First-principles data

cassiterite (O2Sn), -0.8% [110] uniaxial strain
functional: rigid-ion Morse (force field)
strain energy Es: 0.945 meV atom⁻¹
axial stress under uniaxial loading (tensile positive): -3.187 GPa

Ca2Ni2O5 (P4/mmm), +1.2% biaxial strain in the (110) plane
functional: HSEsol
strain energy Es: 3.118 meV atom⁻¹
direction-averaged in-plane stress σip (positive for tension): 3.884 GPa

LiLuNiPb (F-43m, no. 216), under biaxial strain of +1.5% in the (001) plane, other dimensions fixed
functional: MS-B86bl
strain energy Es: 3.757 meV atom⁻¹
direction-averaged in-plane stress σip (positive for tension): 2.900 GPa

CsTe5TiU (Pmma, no. 51), (001) plane strained biaxially by +1.6%
functional: DFT-r2SCAN
remark: doubtful
strain energy Es: 2.637 meV atom⁻¹

Ag2NiPd9 (P4/mmm, no. 123), under biaxial strain of -3% in the (001) plane, other dimensions fixed
functional: MACE-MPA-0 (machine-learned potential)
strain energy Es: 27.72 meV atom⁻¹
direction-averaged in-plane stress σip (positive for tension): -10.46 GPa

As4LaSc3Se4 (Pm, no. 6), under biaxial strain of +2.25% in the (010) plane, other dimensions fixed
functional: N12
strain energy Es: 9.818 meV atom⁻¹
direction-averaged in-plane stress σip (positive for tension): 3.507 GPa

cinnabar CdTe (P3121), +1.5% shear strain between [11-20] and [1-100]
functional: DFT-PBEsol
strain energy Es: 0.376 meV atom⁻¹
shearing stress (τ): 0.268 GPa

CuInSe3SnTe (P1, no. 1), -1.2% [010] uniaxial strain
functional: DFT-r2SCAN
strain energy Es: 0.378 meV atom⁻¹
axial stress under uniaxial loading (tensile positive): -0.326 GPa

La3TiAl2O9 (P-3m1), +3% biaxial strain in the (11-20) plane
functional: MACE-MPA-0 (machine-learned potential)
strain energy Es: 23.18 meV atom⁻¹
direction-averaged in-plane stress σip (positive for tension): 10.30 GPa

HgZn3SSe3 (Cm), +1.2% biaxial strain in the (001) plane
functional: Stillinger-Weber (force field)
strain energy Es: 2.127 meV atom⁻¹
direction-averaged in-plane stress σip (positive for tension): 1.212 GPa

Co2CrNPd (P4/mmm, no. 123), +2.4% [001] uniaxial strain, lateral dimensions fixed
functional: PET-OMat-S (machine-learned potential)
strain energy Es: 4.832 meV atom⁻¹
axial stress under uniaxial loading (tensile positive): 5.446 GPa

rhombohedral Bi2Se3 (R-3m), -0.5% uniaxial strain along [11-20]
functional: r²SCAN+D3(BJ)
strain energy Es: 0.153 meV atom⁻¹
axial stress under uniaxial loading (tensile positive): -0.324 GPa